Computed values

crystal & space group & case & functional & remark & result \\
\hline
4H-SiC & - & Sc_C center, 4H, C(h) site, q = +1, Sc off-site in an interstitial-vacancy-like geometry, no phonon-carrier scattering, n_def = 1e20 cm⁻³, isotropic average & r2SCAN + T-matrix and Boltzmann transport & this method missed its lab check on dopants that give free carriers; the defect's scattering is probably a little low & 300 K lattice thermal conductivity with phonon MFPs boundary-limited to 20 nm 20.3 W/m-K; 300 K lattice thermal conductivity with phonon MFPs boundary-limited to 100 nm 38.7 W/m-K; 300 K lattice thermal conductivity with phonon MFPs boundary-limited to 1000 nm 74.1 W/m-K \\
hexagonal GaN & - & S_N center, defect charge +1, conc. 1E20 cm-3, w/o free-carrier scattering, directional avg. & HSE06 (partly with r2SCAN force constants) + T-matrix and Boltzmann transport & the same calculation in r2SCAN missed its lab check on dopants that give free carriers; the defect's scattering is probably a little low & 300 K lattice thermal conductivity with phonon MFPs boundary-limited to 20 nm 17.5 W/m-K; 300 K lattice thermal conductivity with phonon MFPs boundary-limited to 100 nm 41.3 W/m-K; 300 K lattice thermal conductivity with phonon MFPs boundary-limited to 1000 nm 88.0 W/m-K \\
alpha-Al2O3 & - & P_i center, charge state +3, free-carrier scattering neglected, directionally averaged & HSE06 (partly with r2SCAN force constants) + T-matrix and Boltzmann transport & the same calculation in r2SCAN missed its lab check on dopants that give free carriers; the defect's scattering is probably a little low & k_L (300 K, defect conc. 1e17 cm⁻³) 37.3 W/m-K; phonon thermal conductivity at 300 K and a defect density of 1 × 10¹⁸ cm⁻³ 37.1 W/m-K; lattice thermal conductivity at 300 K for a defect concentration of 1 × 10¹⁹ cm⁻³ 35.3 W/m-K; lattice contribution to the thermal conductivity at 300 K with 1 × 10²⁰ defects per cm³ 26.1 W/m-K; phononic thermal conductivity at 300 K with 1 × 10²¹ defects per cubic centimetre 13.2 W/m-K \\
wurtzite AlN & - & Be_Al center, defect charge -1, conc. 1E20 cm-3, w/o free-carrier scattering, directional avg. & PBEsol (partly with r2SCAN force constants) + T-matrix and Boltzmann transport & the same calculation in r2SCAN missed its lab check on dopants that give free carriers & lattice thermal conductivity κ_L at 300 K in the mass-only approximation for defect scattering 264 W/m-K \\
B1 MgO & - & P_O center, 1 × 10²⁰ cm⁻³ neutral defects, each with 1 unpaired spin & HSE06 (partly with r2SCAN force constants) + T-matrix and Boltzmann transport & the same calculation in r2SCAN missed its lab check; leaves out scattering by the defect's spin or reorientation; the change in the bonds probably reaches beyond the atoms calculated & lattice thermal conductivity κ_L at 300 K in the mass-only approximation for defect scattering 52.5 W/m-K; κ_lat at 300 K with the defect modeled as a pure force-constant perturbation 34.4 W/m-K \\
corundum-type Ga2O3 & - & Y_Ga center, uncharged defects at 1E20/cm3, mean over crystal directions & PBEsol (partly with r2SCAN force constants) + T-matrix and Boltzmann transport & the same calculation in r2SCAN missed its lab check & lattice thermal conductivity κ_L at 300 K in the mass-only approximation for defect scattering 15.2 W/m-K; κ_lat at 300 K with the defect modeled as a pure force-constant perturbation 13.7 W/m-K \\
zinc-blende GeSi & F-43m & In on Ge's site, ordered model, charge -1, no free-carrier scattering & PBEsol (partly with r2SCAN force constants) + T-matrix and Boltzmann transport & the same calculation in r2SCAN missed its lab check on dopants that give free carriers; the real, disordered material conducts heat much less well & k_L (300 K, defect conc. 1e17 cm⁻³) 108 W/m-K; phonon thermal conductivity at 300 K and a defect density of 1 × 10¹⁸ cm⁻³ 106 W/m-K; lattice thermal conductivity at 300 K for a defect concentration of 1 × 10¹⁹ cm⁻³ 90.8 W/m-K; lattice contribution to the thermal conductivity at 300 K with 1 × 10²⁰ defects per cm³ 55.6 W/m-K; phononic thermal conductivity at 300 K with 1 × 10²¹ defects per cubic centimetre 25.0 W/m-K \\
diamond (C) & - & O_C center, neutral defect with 2 unpaired electrons, concentration 1 × 10²⁰ cm⁻³ & r2SCAN + T-matrix and Boltzmann transport & this method missed its lab check; leaves out scattering by the defect's spin or reorientation & 300 K lattice thermal conductivity with phonon MFPs boundary-limited to 20 nm 63.0 W/m-K; 300 K lattice thermal conductivity with phonon MFPs boundary-limited to 100 nm 170 W/m-K; 300 K lattice thermal conductivity with phonon MFPs boundary-limited to 1000 nm 370 W/m-K \\